{"compound": "MgHf5Zn6", "space_group": "Immm", "method": "r2SCAN", "electrons per atom (filled shells, Hf 5d)": 3.7, "band centre from the Fermi level (filled shells, Hf 5d) [eV]": -1.99, "electrons per atom (filled shells, Zn 3d)": 9.9, "band centre from the Fermi level (filled shells, Zn 3d) [eV]": -7.45}